HISS run on ordered Zr0.25Ti0.75Se2, neutral Se vacancy defect (Vac(Se)) (next to 2 Ti and 1 Zr) in a sheet, 36 atoms/cell (remark: doubtful) finished: E_vac − E_CBM = 5.00 eV